Compound & Symmetry & System & Theory & Remark & Result \\
\hline
diamond cubic Si & Fd-3m & arsenic–selenium defect pair (As_Si–Se_Si), charge 0, spin 1/2, about C3v symmetry & DD-PBE0 on HSE06 geometries & probably depends on the cell's size & total spin population on the As atoms 0.01 electrons; total spin population on the Se atoms 0.03 electrons; total spin population on the Si atoms 0.97 electrons \\
wurtzite GaN & P63mc & As on N's site next to As on N's site, charge +1, spin 1/2, about Cs symmetry & PBEsol on HSE06 geometries & - & total spin population on the As atoms 0.48 electrons; total spin population on the Ga atoms 0.22 electrons; total spin population on the N atoms 0.30 electrons \\
zinc-blende GaAs & - & boron–vacancy defect pair (B_Ga–Vac_As), charge 0, spin 1/2, about Cs symmetry & PBEsol on HSE06 geometries & this charge is never the stable one & total spin population on the As atoms 0.21 electrons; total spin population on the B atoms 0.48 electrons; total spin population on the Ga atoms 0.31 electrons \\